formula; case; functional; remark; result
post-reaction complex of the ligand exchange MoOF4 + SiH(CH3)3 → MoH(O)F3 + SiF(CH3)3 in the gas phase; singlet state; PW6B95-D3(BJ)//ωB97X-D3(BJ); not checked against measurements; H − H(separated reactants) at 298 K -81.6 kJ/mol
F_O substitution in the TaN(001)/amorphous Al2O3/TaN(001) sandwich containing 4.8 extra O per nm²; within the amorphous Al2O3 layer, d = 8.9 Å from the electrode's outermost plane, interface 1, 3 Al neighbours, 8.0×10¹³ cm^-2; hybrid DFT (HSE06); "one site in one model; includes a wider rearrangement of the stack; a lone defect's would differ; not checked against measurements"; defect formation energy at the electrode Fermi level, referenced to F2 and O2 molecules 0.30 eV